First-principles data

Task: estimate the r²SCAN+SOC result for the (11-20) surface of Ag3Cu4 (R-3m) (4.1 Å film) (remark: doubtful: it includes the strain energy of another functional's geometry).
Answer: surface energy 1.3 J/m²